{"compound": "Si: silicon with 2 B and 1 N added, and 2 Si removed, in charge state −1, structure 9cc1af", "method": "PBEsol", "net change in energy since the start [eV]": -2.00}